| Crystal | Symmetry | Case | Theory | Remark | Average electron effective mass [m₀] |
|---|---|---|---|---|---|
| AlB3N4 | Imm2, orthorhombic | at 2 GPa | r²SCAN+D3(BJ) | - | 0.60 |
| BiInSeTe2 | - | 2D sheet | PBE+D3(BJ) | - | 0.26 |
| ordered Sn0.5Si0.5O2 | P2, monoclinic | +2.4% biaxial strain in the (100) plane, other dimensions held | PBEsol | - | 0.48 |
| TaNbO5 | P2/m, monoclinic | +1.2% biaxial strain in the (001) plane | PBEsol | doubtful | 1.37 |
| lithium niobite (LiNbO2) | - | at 4.5 GPa | mBJ | - | 1.79 |
| BeCd3Hg3S7 | R3m, rhombohedral | - | PBE | - | 0.07 |
| Al2NP | P-6m2 | - | rev-vdW-DF2 | - | 0.15 |
| ordered W0.25Mo0.75S2 | Pmm2, orthorhombic | +3% biaxial strain in the (010) plane | LDA | - | 0.56 |
| ScN | P63/mmc, hexagonal | +3.38% shear strain between [0001] and [1-100] | vdW-DF-cx | - | 0.34 |
| Li2CaSiO4 | I-42m | at 7.5 GPa | SCAN | - | 0.52 |
| Al3PAsSb | Cm, monoclinic | - | PBE | - | 0.34 |
| GeZn2O3 | Cm, monoclinic | on the lattice of CdZn2O3 | PBEsol | - | 0.66 |